Calculations on WNi4P16 [C2/c] with r²SCAN yield a calculated bandgap of 0.00 eV. With r²SCAN, we obtain for Ca2Bi2O5 [P-1] a rigidity modulus of 27.4 GPa, a Young's modulus of elasticity of 69.0 GPa, a transverse contraction ratio of 0.26, a density ρ of 6.43 g/cm^3, a B of 44.8 GPa and a universal anisotropy index A^U of 1.0. When it is measured, the density is 6.468 g/cm³ (from XRD lattice parameters).